Calculated properties

According to r2SCAN+D3(BJ), GaInTe$_{2}$S (Cm) has a mean bond length at the Te site for 2-fold coordination of 2.715 Å and a mean bond length at the S site for 2-fold coordination of 2.459 Å.
According to HSE, ordered Ga$_{2}$Te$_{2.5}$Se$_{0.5}$ (P1) has a mean bond length at the Te site for 2-fold coordination of 2.644 Å.
At the GGA-PBEsol level, SnIn$_{2}$Te$_{2}$S$_{3}$ (P1) shows a mean bond length at the Te site for 2-fold coordination of 2.768 Å.
According to HSE, AlGaTe$_{3}$ (Cc) has a mean bond length at the Te site for 2-fold coordination of 2.628 Å.
According to r²SCAN, PbK$_{2}$STe (P2$_{1}$/m) has a mean bond length at the Te site for 2-fold coordination of 3.087 Å.
According to HSE, Ba2Ga4Te5Se3 (Pm) has a mean bond length at the Te site for 2-fold coordination of 2.633 Å and a mean bond length at the Se site for 2-fold coordination of 2.439 Å.
At the GGA-PBEsol level, In2SnTe3S2 (P1) shows a mean bond length at the Te site for 2-fold coordination of 2.772 Å.
According to r²SCAN, Ti2Sn2TeS3Se4 (P1) has a mean bond length at the Te site for 2-fold coordination of 2.683 Å.
At the HSE level, ordered Ga$_{2}$Te$_{0.5}$Se$_{2.5}$ (P1) shows a mean bond length at the Te site for 2-fold coordination of 2.534 Å.